Calculations on the initial uptake of tetrakis(tert-butoxo)hafnium after the inhibitor acetic acid (100 Pa; a full layer wherever it stays) on bare W(110) versus amorphous Si3N4 with 4.3 NH2 and 4.3 NH per nm² (at 10 Pa precursor) with transition-state theory on rev-vdW-DF2//r2SCAN+rVV10 (no better than guessing on published processes) (remark: this method missed its lab check on sticking probabilities; first steps on ideal surfaces, not a film's selectivity; one patch of a glass that a learned potential made; the slab has a lower form; this approach missed its lab check on selectivity; uptake on Si3N4 is rough; uptake on W(110) is rough) yield a base-10 logarithm of the uptake rate on W(110) relative to Si3N4 at 150 °C of -34.3, a base-10 logarithm of the uptake rate on W(110) relative to Si3N4 at 250 °C of -27.8 and a base-10 logarithm of the uptake rate on W(110) relative to Si3N4 at 350 °C of -23.4.